First-principles data

formula & space group & system & functional & remark & result \\
\hline
MgO & Fm-3m & B on Mg's site next to a vacancy of Mg, charge -1, Cs symmetry, local vibrational mode: the 3rd highest of 4, mainly a stretch of O-B & PBEsol at r2SCAN's lattice & its lab check passed, but had no case like this & ω_harm 815 1/cm \\
V_O near the orthorhombic HfO₂(100)/amorphous SiO₂ interface & - & 5.0 Å into the amorphous SiO2 from interface 1, total charge +1, reaction: Si-H-Si → Si-Si + H on a nearby anion & HISS + transition-state theory with a kT/h prefactor & one path at one site in one model; not checked against measurements & log10(k_forward [s⁻¹]), ZPE included, at 125 °C -7.2; log10(k_forward [s⁻¹]), ZPE included, at 400 °C 1.2 \\
the gas-phase protolysis TiH3I + H2 → TiH4 + HI & - & - & collision-limit rate theory on CCSD(T)//ωB97X-D3(BJ) & the same calculation in ωB97M-V missed its lab check on rates; no saddle was found, and the real rate may be far lower & upper limit to log₁₀ k at 100 °C (high-pressure limit, k in cm³ molecule⁻¹ s⁻¹) -36.6; upper limit to log₁₀ k at 200 °C (high-pressure limit, k in cm³ molecule⁻¹ s⁻¹) -30.8; upper limit to log₁₀ k at 300 °C (high-pressure limit, k in cm³ molecule⁻¹ s⁻¹) -27.0; upper limit to log₁₀ k at 400 °C (high-pressure limit, k in cm³ molecule⁻¹ s⁻¹) -24.3 \\
one oxygen atom introduced into the amorphous W₃₉Si₂₃N₃₈ structure & - & in one cell, at the most stable site, with nearby atoms Si 1.69, Si 1.74, W 2.17 Å away, without zero-point energy & RPBE on rescaled r2SCAN geometries & not checked against measurements; a learned potential made the glass & energy change per atom on dissolving from triplet O₂ gas into the most stable site -3.71 eV \\
cubic diamond (carbon) & - & Hᵢ–S_C pair, charge -1, Cs symmetry & RPBE at r2SCAN's lattice & - & H–S bond length at the defect 1.291 Å \\
c-boron nitride & - & Cr_B, charge 0, spin 3/2, about C2v symmetry, nucleus: N with 3 B at 1.53 Å and 1 Cr at 1.82 Å, 1.82 Å from the atom with the most spin, mean of 2 alike & HSE06 & - & smallest-magnitude principal value of the ¹⁴N hyperfine tensor -2.81 MHz; ¹⁴N principal hyperfine coupling constant (middle by magnitude) -3.32 MHz; ¹⁴N HFC tensor principal value of greatest magnitude -5.20 MHz; part of the ¹⁴N hyperfine constant a_iso due to core-electron spin polarization 0.67 MHz \\
cubic indium monophosphide & F-43m & Sb_In, net spin 1 μB at charge +1 and 0 μB at charge 0 & r2SCAN & such barriers missed their lab check, and real ones can be far lower & classical barrier for electron capture at charge state +1 (configuration-coordinate diagram) 0.00 eV; activation barrier for capture of an electron at charge +1, Marcus model 0.00 eV; classical hole capture barrier at charge 0 from the configuration coordinate diagram 0.87 eV; E_b (Marcus), hole capture, q = 0 0.76 eV \\
H_i near the Al₂O₃/4H-SiC(0001) interface & - & 2.4 Å into the amorphous Al2O3 from interface 2, the C face, (000-1), of 4H-SiC against Al2O3, bonded to 1 O at charge +1, bonded to 2 Al at charge -1 & HISS & one site in one model; shallow levels aren't counted; its depth differs with its charge & favoured charge state with the Fermi energy at the 4H-SiC VBM 1 e; defect charge state with the Fermi level at the conduction band edge of 4H-SiC -1 e \\
anatase TiO2 with 2 La for Ti and 1 W for Ti in 16 formula units & - & lowest arrangement found, stress-free, space group P1, the ideal anatase cell's axes a ≤ b, single domain at 0 K and fixed strain & LDA & the same calculation in r2SCAN+rVV10 missed its lab check; the cell is polar, so this may be a frozen ferroelectric's response & average static dielectric constant 39.5; zero-frequency relative permittivity along a 42.6; total (electronic + ionic) dielectric constant along b 51.5; static k value in the c direction 24.4 \\
second TS of NH₃-promoted hydrolytic Si–N bond scission in aqueous Si(NHSiH₃)(NH₂)₂-NHSiH₃ (a molecular model of silicon nitride) & - & 3 further explicit waters, etchant at 1 mol/L, associative path; at this point: 2 H transfers & ωB97M-V/SMD//B3LYP-D4 & - & Si-N WBO (bond to leaving group) 0.68; IAO atomic charge at the Si centre 1.69 e; partial charge on the leaving nitrogen from intrinsic atomic orbital analysis -1.15 e \\
Ni_i in a-SiOCN:H (11% H) & - & mean over cells' lowest sites & r2SCAN+rVV10 on r2SCAN geometries & not checked against measurements; the glass is a bond-switching model & charge-state transition level (2+/+) referenced to the VBM 0.53 eV; charge-state transition level (+/0) referenced to the VBM 1.25 eV; charge-state transition level (0/−) referenced to the VBM 3.62 eV \\
bare (001) surface of C54-TiSi₂ & - & Cl atom (bonded to Ti of the surface; Cl-surface Ti 2.31 Å; one of 2 alike) of reacted GeCl4 (split into Ge (on Si) and 4 × Cl (on Ti)), coverage 0.64 per nm² & PBEsol ΔSCF on r2SCAN+rVV10 geometries & not checked against measurements; the thin slab distorts; the surface is metastable, as it has a lower form; other products may be lower & ΔBE(Cl 2p3/2) vs. Cl bonded to Ge in GeCl₄(g) (adsorbate-free surface work function Φ added) -4.30 eV \\
α-cristobalite SiO₂(101) with a single-silanol density of 4.9 nm⁻² & - & reaction O-Ge(OEt)3* + H2O → O-Ge(OH)(OEt)2* + EtOH (co-reactant's ligand exchange; following O-H* + Ge(OEt)4 → O-Ge(OEt)3* + EtOH; the grafted Ge is bonded to one O of the surface), 1.63 nm² cell & HSE06-D3(BJ)//r2SCAN+rVV10 & - & E_LUMO of the reacted slab vs. vacuum (any gas-phase product removed) -1.35 eV \\
the reaction HI* → H* + I* on Ir(111) precovered with 2.5 Me-amd per nm² & - & 1.61 nm² cell, Me-amd: N,N'-dimethylacetamidinate & rev-vdW-DF2 & not checked against measurements & reaction energy E_rxn, non-interacting separate adsorbates -1.71 eV \\
polar orthorhombic Hf₀.₅Zr₀.₅O₂ (space group 29) with cation-site Y at 12.5% and compensating O vacancies on 3.12% of the O sublattice & - & (001) film at 0% biaxial strain, one quasi-random Hf14Zr14Y4O62 cell, uniform polarization reversal through the tetragonal structure & r2SCAN+rVV10 & not checked against measurements; the reversed state isn't stable & kinetic barrier to reach the tetragonal polymorph 23.3 meV per formula unit \\
the aqueous oxidation of the Si-H bond of SiF3-H by ClO⁻ & - & 3 further explicit waters, etchant at 1 mol/L, multistep oxidation & ωB97M-V/SMD//B3LYP-D4 & this method missed its lab check; only the oxidant's O transfer was searched, and its Cl transfer may be much faster & ΔG‡ component at 25 °C from the electronic energy in vacuum 133.4 kJ/mol; implicit-solvent correction to the activation free energy at 25 °C -63.8 kJ/mol; ZPE part of the Gibbs barrier (25 °C) -5.0 kJ/mol; ΔH‡_thermal (25 °C, excl. ZPE) -0.7 kJ/mol; -TΔS term in the Gibbs free energy barrier at 25 °C 3.5 kJ/mol \\